Calculated properties

Within HSE06 on r2SCAN geometries, an H atom (neighbours Zn at 1.65 Å (which has 4 O), Zn at 1.82 Å (5 O); nearest O at 2.73 and 2.73 Å) at interstitial H (charge -1; as H on metal; nearest metals Zn at 1.6 Å, Zn at 1.8 Å, Ga at 3.0 Å, Zn at 3.4 Å and Zn at 3.4 Å) in a-InGaZnO4 (cooling rate 3 K/ps) (remark: such values missed their lab check, which had only other elements; a learned potential made the glass; usually not the lowest form at this charge; includes a lasting rearrangement of the glass) is found to have a ²H NMR quadrupolar coupling parameter C_Q of 0.042 MHz and a ηQ of 0.75.